Simulation summary

| Crystal | Space group | Theory | E$_{form}$ [eV per atom] |
|---|---|---|---|
| Bi1 Co1 Zr3 | P2$_1$/m | DFT-r2SCAN | -0.34 |
| Fe2 Sn3 | P$\bar{4}$c2 | DFT-r2SCAN | 0.27 |